DFT results

Formula & Space group & Method & Wavenumber of the lowest-lying q = 0 optical phonon computed with an ML potential (negative for an unstable mode) [cm^-1] & MLIP highest zone-center phonon frequency without the non-analytical correction [cm^-1] & Lowest phonon frequency at cell-doubling wavevectors from a machine-learning potential (negative if imaginary) [cm^-1] & MLIP minimum phonon frequency ω$_{min}$ (negative if imaginary, otherwise 0) [cm^-1] & Phonon ω$_{max}$ (MLIP) [cm^-1] \\
\hline
ordered Hg$_{0.5}$Zn$_{0.5}$O & R-3m & a learned potential, harmonic, on a structure that the potential relaxed and DFT didn't & 97 & 693 & -17 & -17 & 766 \\